crystal  case  theory  remark  segregation energy from a substitutional site in bulk Rh (negative if bound) (most stable site) [eV]
vanadium at the coincidence-lattice interface of rhodium (111) with the aluminum-terminated (0001) face of α-phase Al2O3  interfacial solute density of one atom per 0.75 nm², 3:1 surface cells in coincidence at 30°, Al2O3 side strained by -2.2% and -2.2%  RPBE  not checked against measurements; an idealized interface, with no sites tried inside the Al2O3; the cell's two interfaces act on each other across the thin layer  -0.36